When rock-salt TiN (-3% biaxial strain parallel to (001)) is calculated with MEAM (force field), the lowest optical phonon frequency at Γ (imaginary shown as negative) is 464.4 cm-1.
When CdHgSSe [R3m] is calculated with GGA-PBEsol, the lowest optical phonon frequency at Γ (imaginary shown as negative) is 27.18 cm-1.
When PtRu3GeSi3 [Pm] is calculated with PET-OMat-S (machine-learned potential), the lowest optical phonon frequency at Γ (imaginary shown as negative) is 93.87 cm-1.
When La2RuAlO6 [P4/mmm] is calculated with GGA-PBE, the lowest optical phonon frequency at Γ (imaginary shown as negative) is -112.9 cm-1.
We ran optB88-vdW on a two-dimensional (2D) nanosheet of TaWS4 (+3.6% equibiaxial in-plane strain) and found that its lowest optical phonon frequency at Γ (imaginary shown as negative) is 110.1 cm-1.
We ran DFT-LDA on Ga2AlAs3 [P3m1] and found that its lowest optical phonon frequency at Γ (imaginary shown as negative) is 58.46 cm-1.
When monoclinic AlNbO4 [C2/m] (-1.5% biaxial strain in the (001) plane) is calculated with SevenNet-l3i5 (machine-learned potential), the lowest optical phonon frequency at Γ (imaginary shown as negative) is 117.1 cm-1.
When CdZnO2 [P-4m2] (-1.2% biaxial strain parallel to (001)) is calculated with GGA-PBEsol, the lowest optical phonon frequency at Γ (imaginary shown as negative) is 89.64 cm-1.
When half-Heusler HfPdSn [F-43m] is calculated with DFT-LDA, the lowest optical phonon frequency at Γ (imaginary shown as negative) is 157.4 cm-1.
We ran GGA-PBEsol on alpha-quartz-type CO2 (at 7.5 GPa) and found that its lowest optical phonon frequency at Γ (imaginary shown as negative) is 209.8 cm-1 and its average high-frequency dielectric constant is 3.498.
We ran MACE-MPA-0 (machine-learned potential) on NiAs2 [Fm-3m] (+1.5% axial strain along [110] at fixed cross-section) and found that its lowest optical phonon frequency at Γ (imaginary shown as negative) is 122.9 cm-1.
When Ga3Al2As3Sb2 [I-4m2] (at 6 GPa) is calculated with CHGNet 0.3.0+D3(BJ) (machine-learned potential) (remark: doubtful: it relaxed to a cell whose proportions differ from the given one's by over 8%), the lowest optical phonon frequency at Γ (imaginary shown as negative) is -31.87 cm-1.
When rock-salt VC [Fm-3m] (+1% biaxial strain in the (001) plane) is calculated with GFN1-xTB (tight binding), the lowest optical phonon frequency at Γ (imaginary shown as negative) is 399.4 cm-1.
When PtZrP2 [P4/nmm] is calculated with GGA-PBEsol, the lowest optical phonon frequency at Γ (imaginary shown as negative) is -85.03 cm-1.
We ran r2SCAN meta-GGA on hcp Re and found that its lowest optical phonon frequency at Γ (imaginary shown as negative) is 23.11 cm-1.
When Ba4SrZr5O15 [Cmmm] is calculated with GGA-PBE, the lowest optical phonon frequency at Γ (imaginary shown as negative) is -66.01 cm-1.
We ran r2SCAN meta-GGA on Cd3HgTe4 [P3m1] and found that its lowest optical phonon frequency at Γ (imaginary shown as negative) is 19.78 cm-1.
When Sc2InN3 [P-3m1] (+2% biaxial strain parallel to (0001)) is calculated with r²SCAN+D3(BJ), the lowest optical phonon frequency at Γ (imaginary shown as negative) is 121.0 cm-1 and the average high-frequency dielectric constant is 8.464.
We ran rVV10 on MgAg2 [Fd-3m] and found that its lowest optical phonon frequency at Γ (imaginary shown as negative) is -37.16 cm-1.
When MgZn5Se6 [Cm] is calculated with MACE-MPA-0 (machine-learned potential), the lowest optical phonon frequency at Γ (imaginary shown as negative) is 51.82 cm-1.
We ran PET-OMat-S+D3(BJ) (machine-learned potential) on wurtzite InN [P63mc] (sheared by +2.4% between the [0001] and [1-100] axes) and found that its lowest optical phonon frequency at Γ (imaginary shown as negative) is 84.19 cm-1.
We ran r2SCAN meta-GGA on NaTaSO2 [P4/mmm] (remark: doubtful) and found that its lowest optical phonon frequency at Γ (imaginary shown as negative) is -196.8 cm-1.
We ran GGA-PBEsol on SiHfO4 [P4/nbm] and found that its lowest optical phonon frequency at Γ (imaginary shown as negative) is 127.8 cm-1, its average high-frequency dielectric constant is 4.457, its polarization-averaged long-wavelength refractive index is 2.111 and its Δn (ne − no) is -0.061. When SiHfO4 (phase not stated) is measured, the electronic permittivity is 3.8.
When Sr3ZrRuO7 [I4mm] is calculated with SevenNet-0 (machine-learned potential), the lowest optical phonon frequency at Γ (imaginary shown as negative) is 33.03 cm-1.
When PtNiCu2 [R3m] is calculated with EAM (force field), the lowest optical phonon frequency at Γ (imaginary shown as negative) is 60.85 cm-1.
When Al2PSb [R3m] (at 4 GPa) is calculated with PET-OMat-S (machine-learned potential), the lowest optical phonon frequency at Γ (imaginary shown as negative) is 58.85 cm-1.
When Hf2TiTaO8 [P2] is calculated with CHGNet 0.3.0 (machine-learned potential), the lowest optical phonon frequency at Γ (imaginary shown as negative) is 72.40 cm-1.
We ran PET-OMat-S (machine-learned potential) on Ru2Ni [P-62m] and found that its lowest optical phonon frequency at Γ (imaginary shown as negative) is 164.1 cm-1.
When Al4As3Sb [R3m] (-2% biaxial strain parallel to (0001)) is calculated with PET-OMAD-S (machine-learned potential), the lowest optical phonon frequency at Γ (imaginary shown as negative) is 46.18 cm-1.
We ran PET-OMat-S (machine-learned potential) on Sn2Si2CGe3 [Amm2] and found that its lowest optical phonon frequency at Γ (imaginary shown as negative) is 35.41 cm-1.
When CdZnSe2 [P63mc] (with the lattice vectors of HgZnSe2) is calculated with PET-MAD-S 1.6 (machine-learned potential), the lowest optical phonon frequency at Γ (imaginary shown as negative) is 31.45 cm-1.
When Hf3Si3N8 [P-6] is calculated with MACE-MPA-0+D3(BJ) (machine-learned potential), the lowest optical phonon frequency at Γ (imaginary shown as negative) is -176.6 cm-1.